r2SCAN meta-GGA run on Li7Ba2Zn (space group I4/mmm, #139) finished: energy of formation = -0.01 eV per atom
rev-vdW-DF2 run on InPbPSe (space group P3m1, #156) finished: energy of formation = -0.27 eV per atom
DD-r2SCANH with spin-orbit coupling run on LiTlS (space group P4/nmm, #129) finished: calculated band gap = 1.70 eV
r2SCAN meta-GGA run on Cs2TlH2 (space group R-3m, #166) finished: volume = 35.9 Å³ per atom